Simulation summary

- Nb2Mo3 in R-3m, at 4 GPa: DFT-r2SCAN change in volume -1.675 %
- ZnSiAs2 in R3m, at 4.5 GPa: DFT-r2SCAN change in volume -5.480 %
- ZnSiN₂ in R3̄m, under an applied pressure of 2 GPa: DFT-PBEsol change in volume -0.782 %
- MoN₂ in P6̄m2, under an applied pressure of 8 GPa: DFT-r2SCAN change in volume -2.237 %